First-principles data

clean GaAs(001) β2(2×4), neutral Al atom on Ga's site, surface cell area 2.55 nm² / ωB97M-V//r2SCAN+rVV10 (remark: r2SCAN+rVV10 missed its lab check) / segregation energy from the sixth atomic layer to the second atomic layer (a fourfold site) (negative if favourable) 0.02 eV / segregation energy from the sixth atomic layer to the second atomic layer (a threefold site) (negative if favourable) 0.26 eV / segregation energy from layer 6 to layer 4, negative if favorable 0.01 eV
clean GaAs(001) β2(2×4), neutral In atom on Ga's site, surface cell area 2.55 nm² / r2SCAN+rVV10 (remark: this method missed its lab check) / segregation energy from the sixth atomic layer to the second atomic layer (a fourfold site) (negative if favourable) -0.14 eV / segregation energy from the sixth atomic layer to the second atomic layer (a threefold site) (negative if favourable) -0.12 eV / segregation energy from layer 6 to layer 4, negative if favorable -0.16 eV